First-principles data

Within r²SCAN+D3(BJ), SrBi2S4 (R-3m) (R-3m order with 40% unlike pairs) is found to have a lattice constant a of 4.089 Å, a lattice constant c of 38.38 Å, a density of 5.683 g/cm³ and a mean distance to the nearest neighbour of 2.826 Å.

Cs4RuO4 (C2/m) was studied in r²SCAN, where its largest spin moment on one atom equals 1.331 μB.

Within rSCAN, PtCoNi2Si8 (R-3m) (at 6 GPa) is found to have a density of states within about 0.4 eV of the Fermi level of 0.183 states/eV per atom.

Within HSE06, BeZn2Se2Te (P3m1) is found to have a computed smallest direct gap of 2.337 eV and a hole mass (harmonic mean over directions) of 0.322 m_e.

Within vdW-DF2, Li3RhO4 (I4/mmm) (remark: doubtful: it includes the strain energy of another functional's geometry) is found to have an energy of formation of -1.47 eV per atom.

Within PET-MAD-S 1.6 (machine-learned potential), SnSeO (P3_1) is found to have a volume of 25.2 Å³ per atom.

Within PBEsol+DMFT, LuMn2Sn2 (I4/mmm) (remark: not the ground state) is found to have a largest lasting moment of a d shell in the paramagnet of 2.949 μB and a largest instantaneous moment of a d shell of 3.244 μB.

Within r²SCAN, VWO5 (Cm) is found to have a mean distance from the V site to its first shell of neighbours of 1.620 Å.

LiGe2As3 (Imm2) was studied in r²SCAN, where its volume equals 23.0 Å³ per atom.

Ba2NiZn3Si2 (P3m1) was studied in PBEsol (remark: without LO-TO splitting), where its top optical phonon equals 310 cm⁻¹.

Within PBEsol, SnSi5 (C222) is found to have a volume of 22.1 Å³ per atom.

Li2CuAsS4 (Pc) was studied in PET-MAD-S 1.6 (machine-learned potential) (remark: without LO-TO splitting), where its top optical phonon equals 406 cm⁻¹.